Calculated properties

HSE06 gives a (10-10) film of ZrS (about 12 Å thick, with N for the outermost S) (remark: doubtful: this k-mesh is coarse for a metal) a workfunction of 2.62 eV.